First-principles data

| formula | case | method | remark | harm. freq. [1/cm] |
|---|---|---|---|---|
| cubic Y2O3 | defect pair of a calcium-for-yttrium substitution and a silicon-for-yttrium substitution, charge 0, C1 symmetry, local vibrational mode: the highest of 4, mainly a stretch of O-Si | RPBE at r2SCAN's lattice | its lab check passed, but had no case like this | 781 |
| hydroxylated monoclinic HfO2(-111) slab carrying 2.3 bridging and 2.3 terminal OH groups per square nanometer | band of the O-H stretch of hydrogen-bonded OH bonded to Hf and In (one mode per cell) at the reacting site after the step O-H* + InMe3 → O-InMe2* + CH4, computational cell 1.3 nm² in area | PBEsol | such values missed their lab check in r2SCAN+rVV10; another conformer than in r2SCAN+rVV10; noisy force constants; the product may have lower forms | 3579 |